DFT results

[r2SCAN meta-GGA] Ga3B4P7 [I-4m2]: calculated min. direct gap = 0.641 eV
[DFT-LDA] Sr3AsIBr2 [P4/mmm]: Debye temperature Θ_D from the average sound velocity = 223.2 K